InBi in P-6m2, -1% uniaxial strain along [0001] by r²SCAN (remark: doubtful: the k-mesh, or the interpolation on it, may be too coarse) => lattice constant c 5.883 Å
Li2Nb2Se3S in P3m1 by PET-OMAD-S (machine-learned potential) => energy of formation -1.20 eV/atom
C14 Nb2Co3Si by HSE12s => volume 12.3 Å³/atom
orthorhombic RuIr4Si5 in Cmmm, No. 65, on the lattice of RuCo4Si5 by vdW-DF2 => density of states within about 0.2 eV of the Fermi level 0.572 states/eV per atom
Y3NbO7 in Pnma by PBEsol => bulk modulus 138 GPa
MgTaIr2 in Fm-3m by PBEsol => volume 15.3 Å³/atom
monoclinic ordered GeSe0.25Te0.75 in Cm, No. 8 by HSE06 => calculated smallest direct gap 0.657 eV
monoclinic TiZn2Al5 in C2/m, No. 12, +2% biaxial strain in the (010) plane by HSEsol => volume 16.1 Å³/atom